Simulation summary

Calculations on Ba6AuAs2 [C2/m] with r²SCAN+rVV10 yield a states at Fermi level with spin-orbit coupling of 0.43 per eV per atom.

With r²SCAN, we obtain for Hf6ON [R-3] a states at Fermi level with spin-orbit coupling of 0.37 per eV per atom and a cohesive energy with spin-orbit coupling of 6.72 eV/atom.

Calculations on FeNi5Pt2 [I4/mmm] with r²SCAN yield a states at Fermi level with spin-orbit coupling of 0.83 per eV per atom and a cohesive energy with spin-orbit coupling of 4.81 eV/atom.

Calculations on Rh2WGa [P4/mmm] with r²SCAN yield a states at Fermi level with spin-orbit coupling of 0.34 per eV per atom.

Calculations on HfCrRuGa [F-43m] with r²SCAN yield a states at Fermi level with spin-orbit coupling of 0.02 per eV per atom.

Calculations on Eu3U2O10 [C2/m] with r²SCAN yield a states at Fermi level with spin-orbit coupling of 0.76 per eV per atom.

With r²SCAN, we obtain for Zr10IrSb5 [I422] a states at Fermi level with spin-orbit coupling of 0.70 per eV per atom.

Calculations on Ta4CuB [P4/mcc] with r²SCAN yield a states at Fermi level with spin-orbit coupling of 0.55 per eV per atom and a cohesive energy with spin-orbit coupling of 6.99 eV/atom.